Calculated properties

triclinic YLa3S8 (P1, No. 1) was studied in PET-OMat-S (machine-learned potential), where its bulk modulus K equals 60 GPa.
trigonal Zn3Cd2MgO6 (P3m1, No. 156) was studied in DFT (PBEsol), where its bulk modulus K equals 121 GPa.
Within HSE06 hybrid DFT, cubic InCoSb (F-43m, No. 216) is found to have a bulk modulus K of 102 GPa.
monoclinic InScZnLi2Se4S (Cm, No. 8) was studied in PET-OMat-S+D3(BJ) (machine-learned potential), where its bulk modulus K equals 41 GPa.
TaNb2C3 (P-6m2) was studied in SevenNet-l3i5 (machine-learned potential), where its bulk modulus K equals 298 GPa.
tetragonal MgBaSbF (P4/nmm, No. 129) was studied in DFT (PBEsol), where its bulk modulus K equals 42 GPa.
In experiments on BeS (F-43m), the bulk modulus is 105 GPa. zinc blende BeS (F-43m, No. 216) was studied in r2SCAN meta-GGA, where its bulk modulus K equals 97 GPa.
monoclinic SnZnCa (C2/m, No. 12) was studied in PET-MAD-S 1.6 (machine-learned potential), where its bulk modulus K equals 48 GPa.
orthorhombic Ag3Mo (Pmmm, No. 47) was studied in EAM (force field) (remark: doubtful: it relaxed to a cell whose proportions differ from the given one's by over 8%), where its bulk modulus K equals 110 GPa.
Within DFT (PBEsol), orthorhombic CuAsS (Pmn2_1, No. 31) is found to have a bulk modulus K of 95 GPa.
Within HSE06+D3(BJ), trigonal Nb4S3Se5 (P3m1, No. 156) is found to have a bulk modulus K of 61 GPa.
tetragonal Zn4BaGeSi2 (P4/mmm, No. 123) was studied in DFT (PBEsol), where its bulk modulus K equals 72 GPa.
Within DFT (PBEsol), monoclinic TaCaBa2Se6 (C2/m, No. 12) is found to have a bulk modulus K of 47 GPa.
Within HSE06 hybrid DFT, tetragonal Al3InLa (I4mm, No. 107) is found to have a bulk modulus K of 68 GPa.
Within PET-OMat-S (machine-learned potential), cubic RhCuMnHf (F-43m, No. 216) is found to have a bulk modulus K of 143 GPa.
Ga3AsS2 (Immm) was studied in HSE06 hybrid DFT, where its bulk modulus K equals 73 GPa.
orthorhombic InCu2Sr2 (Immm, No. 71) was studied in DFT (PBEsol), where its bulk modulus K equals 43 GPa.
Within PET-OMat-S (machine-learned potential), trigonal In2Mn3VC2 (P3m1, No. 156) is found to have a bulk modulus K of 122 GPa.
Within MACE-MPA-0 (machine-learned potential), tetragonal NiHf4Si (I422, No. 97) is found to have a bulk modulus K of 140 GPa.
Within PET-OMAD-S (machine-learned potential), orthorhombic In2B2AsSb3 (Pmm2, No. 25) is found to have a bulk modulus K of 66 GPa.
tetragonal Zr2PN (P4/mmm, No. 123) was studied in DFT (PBEsol), where its bulk modulus K equals 182 GPa.
Within DFT (PBEsol), TiWC (Pmn21) is found to have a bulk modulus K of 265 GPa.
rhombohedral Pb3CdSe3Te (R3m, No. 160) was studied in SevenNet-l3i5 (machine-learned potential), where its bulk modulus K equals 20 GPa.
TaPdGe (P63mc) was studied in PET-MAD-S 1.6 (machine-learned potential), where its bulk modulus K equals 165 GPa.